Calculated properties

1. kagome Sn2Fe3 (R-3m, No. 166): r2SCAN+DMFT at 600 K with a fixed double counting, paramagnetic, with an assumed rate for phonons dc resistivity ρ at T = 600 K (DMFT) 191 uOhm cm
2. CdTi3C2 MAX phase: isotropic Eliashberg theory in r2SCAN r2SCAN superconducting transition temperature from isotropic Eliashberg theory including any spin-orbit correction 0.0 K
3. Fe2Pt (I4/mmm), (101) surface: r²SCAN specific surface energy 1.96 J/m^2
4. monoclinic ZnAg2SiO4 (Pc, No. 7): Boltzmann equation in r2SCAN mean phonon Γ/ω (r2SCAN, 300 K) 8.5 %